First-principles data

compound	symmetry	method	remark	energy relative to the fluorite structure [meV/atom]
HfO₂	No. 137	DFT-LDA	-	-18.17
polar orthorhombic ZrO₂	-	r²SCAN	doubtful: it includes the strain energy of another functional's geometry	-38.86